Simulation summary

We ran DFT-PBEsol on S substituting for Si at the coincidence interface of tetragonal MoSi2(110) with N-terminated wurtzite AlN(000-1) (A = 0.71 nm² per solute, coincidence lattice of 4:9 surface meshes, azimuthal rotation 0.1°, AlN strained by -2.8% and -3.1%) (remark: not checked against measurements; an idealized interface, with no sites tried inside the AlN) and found that its solute segregation energy to the energetically preferred site from a substitutional site in bulk MoSi2 (negative if bound) is -1.16 eV. When a slab model of the orthorhombic Pca21 ZrO2 (010) surface (free-standing, 8 cation layers) (polar c axis, coverage of 2 H2O per 27 Å² on each face) is calculated with r2SCAN+rVV10 (remark: not checked against measurements; sensitive to the arrangement of H), the magnitude of the vacuum-level offset between the two faces is 0.00 eV and the ionisation energy minus that of the adsorbate-free film (taken from the bulk valence band edge, mean of both sides) is -0.41 eV. We ran r2SCAN ΔSCF on r2SCAN+rVV10 geometries on an N atom (in C10H24MoN3; bonded to 2 C and Mo) of the adsorbed product of the step O-H* + Mo(NtBu)2(NMe2)2 → O-Mo(NtBu)2(NMe2)* + HNMe2 on α-cristobalite SiO2(101) with 4.9 Q³ silanols/nm² (adsorbed at an areal density of 0.61/nm²) (remark: not checked against measurements; the product may have lower forms) and found that its core-level N 1s binding-energy shift (relative to N bonded to 2 C and Mo in gaseous Mo(NtBu)2(NMe2)2) is 0.89 eV, its initial-state part of the N 1s shift (relative to N bonded to 2 C and Mo in gaseous Mo(NtBu)2(NMe2)2) is 1.47 eV and its final-state (screening) part of the N 1s shift (relative to N bonded to 2 C and Mo in gaseous Mo(NtBu)2(NMe2)2) is -0.58 eV. When the elementary step CH2CNH* + * → CH2CN* + H* on RuAl(100) with Al termination is calculated with rev-vdW-DF2 (remark: not checked against measurements), the ΔEr (each adsorbed species calculated separately) is 0.09 eV. When free-standing Al2O3(-201) (θ parent phase, C2/m, thickness of 6 cation layers) (indices defined for lattice constants 11.8, 2.9, 5.6 Å, nothing adsorbed) is calculated with r2SCAN+rVV10 (remark: not checked against measurements; the k-mesh can miss a band edge), the electron affinity from the bulk CBM, averaged over both surfaces is 2.69 eV. When the gas-phase ion-pair formation e⁻ + BuPO3H2 → CH3CHCH2CH2P(O)(OH)2⁺ (rearranged) + H⁻ + e⁻ (parent molecule: butylphosphonic acid) is calculated with CCSD(T)//ωB97X-D3(BJ) (remark: not checked against measurements), the thermodynamic energy threshold E_thr at 0 K is 9.10 eV. We ran r2SCAN+rVV10 on H2S/hydroxylated bixbyite In2O3(111), bridging OH density 3.4 nm⁻² (coverage 0.56 × 10¹⁴ cm⁻², molecular state) (remark: not checked against measurements; at best metastable, as a reacted form is lower in r2SCAN+rVV10) and found that its adsorption energy (negative if bound) is -0.62 eV. We ran DFT-PBEsol on Si on Hf's site in a stack of amorphous HfO2 between W(110) electrodes with 6.2 more O per nm² (3.2 Å from the electrode's outer plane at interface 1, in the amorphous HfO2, at a site bonded to 7 O, 8.8×10¹³ per cm²) (remark: one site in one model) and found that its Bader electron transfer from the defect to the electrode is 0.15 and its Bader charge of the Si atom is 3.20 e.